DFT results

According to r2SCAN, zinc-blende ZnSe [F4̄3m] has an onsite force constant Φii of the selenium atom along any direction of 8.8 eV/Å².